Simulation summary

Task: estimate the r2SCAN+rVV10 with HSE06 band edges result for Fm-3m BaO(100) on Cmcm InVO4(011).
Answer: valence band lineup (film measured from the substrate) 3.10 eV and conduction band lineup (film measured from the substrate) 1.68 eV

Task: estimate the r2SCAN+rVV10 with HSE06 band edges result for an indium arsenide (110)/scandium oxysulfide (0001) heterostructure.
Answer: valence band lineup (film measured from the substrate) 1.23 eV and conduction band lineup (film measured from the substrate) -1.73 eV

Q: What does r2SCAN+rVV10 with HSE06 band edges give for a silicon disulfide (010)/AgLaOS(001) heterostructure?
A: The valence band lineup (film measured from the substrate) is -2.94 eV and the conduction band lineup (film measured from the substrate) is -1.45 eV.

Task: estimate the r2SCAN+rVV10 with HSE06 band edges result for Pm-3m CsPbCl3(100) on F-43m GaAs(100), fit 2.
Answer: valence band lineup (film measured from the substrate) -0.476 eV and conduction band lineup (film measured from the substrate) -0.229 eV

Task: estimate the r2SCAN+rVV10 with HSE06 band edges result for P-3m1 SrMg2Sb2(0001) on P4/nmm LaSF(001).
Answer: valence band lineup (film measured from the substrate) 2.50 eV and conduction band lineup (film measured from the substrate) 1.44 eV

Q: What does r2SCAN+rVV10 with HSE06 band edges give for a tetragonal barium titanate (110)/lead sulfide (100) heterostructure, lattice match 2?
A: The valence band lineup (film measured from the substrate) is -3.09 eV and the conduction band lineup (film measured from the substrate) is -0.248 eV.

Task: estimate the r2SCAN+rVV10 with HSE06 band edges result for a potassium zinc fluoride (110)/RbTmS2(10-14) heterostructure (remark: 4f levels left out).
Answer: valence band lineup (film measured from the substrate) -4.12 eV and conduction band lineup (film measured from the substrate) -0.923 eV

Q: What does r2SCAN+rVV10 with HSE06 band edges give for a gallium phosphide (110)/yttrium scandate (100) heterostructure?
A: The valence band lineup (film measured from the substrate) is 2.67 eV and the conduction band lineup (film measured from the substrate) is -1.42 eV.